First-principles data

When A-type Lu2O3 (space group P-3m1) is calculated with DFT-PBEsol (remark: doubtful), the bulk modulus B is 163 GPa. When Lu2O3 (Mn2O3 type, Ia-3) is measured, the bulk modulus is 138.96 GPa (polycrystal, 293 K, isothermal, 96% dense, resonance).
When SiPCl (space group P1) (-0.8% uniaxial deformation along [001]) is calculated with PBE+D3(BJ) (remark: doubtful: it relaxed to a cell whose proportions differ from the given one's by over 8%), the directional harmonic mean hole mass ⟨1/m_h*⟩⁻¹ is 0.356 m₀, the strain energy per atom is 0.505 meV atom⁻¹ and the uniaxial stress (+ tensile, − compressive) is -0.756 GPa.
We ran DFT-PBEsol on BaSrHf2O6 (space group Fm-3m) and found that its V/N is 14.1 A^3/atom.
We ran PBEsol+D3(BJ) on Na2HCl (space group R-3m) and found that its static relative permittivity is 7.5.
When beta-NiGa (-1% equibiaxial strain in (110)) is calculated with revTPSS, the electronic DOS in a window of about ±0.2 eV centered on the Fermi energy is 0.412 states/eV per atom, the average Fermi velocity is 7.481 10⁵ m/s, the strain energy per atom is 2.516 meV atom⁻¹ and the direction-averaged in-plane stress σ_ip (positive for tension) is -3.267 GPa.
When BaK2S2 (space group P-3m1) is calculated with WC (remark: doubtful), the directional harmonic mean hole mass ⟨1/m_h*⟩⁻¹ is 2.507 m₀.
When ordered Ge0.5Si0.5O2 (space group P21/c) (-1% uniaxial deformation along [001]) is calculated with rigid-ion Morse (force field), the strain energy per atom is 1.109 meV atom⁻¹ and the uniaxial stress (+ tensile, − compressive) is -3.888 GPa.
We ran PET-OMat-S (machine-learned potential) on ordered Sn0.125Si0.875 (space group R3m) and found that its lowest ω_opt(Γ) (< 0 if imaginary) is 58.91 1/cm.